DFT results

1. B2H6 on the bare NiAl(110) surface, coverage 1.08 per nm², intact: r2SCAN+rVV10 (remark: partly dissociated, with a bond stretched by over 18%; at best metastable, as a reacted form is lower in r2SCAN+rVV10) shortest bond from adsorbate B to surface Ni 2.08 Å, shortest bond from adsorbate H to surface Ni 1.51 Å, largest B-H bond length change upon adsorption 0.236 Å